At the rev-vdW-DF2 level, the band of the O-H stretch of weakly hydrogen-bonded OH bonded to Si (the lower in wavenumber of 2 such; one mode per cell) at the reacting site before the step O-Hf(C5H5)2Cl* + H2O → O-Hf(C5H5)2(OH)* + HCl (earlier: HfCp2Cl2 binds at O-H and loses Cl as HCl) on (101) surface of α-cristobalite SiO2 with 4.9 Q³ silanols/nm² (cell area 1.6 nm²) (remark: such values missed their lab check in r2SCAN+rVV10) shows a vibrational frequency in the harmonic approximation of 3545 cm^-1.